Computed values

(112̄0)-oriented trigonal barium thallium arsenide BaTlAs surface in P3m1, no. 156, 11.5 Å slab | DFT-LDA | computed minimum direct band gap 0.802 eV